First-principles data

diffusion of Ge along the (10-12)[1-210] symmetric tilt GB in hcp Ru was studied in RPBE (remark: the same calculation in r2SCAN missed its lab check; may depend on the cell's width), where its migration activation energy Em of interstitial(cy) Ge parallel to [10-1-1] equals 2.16 eV.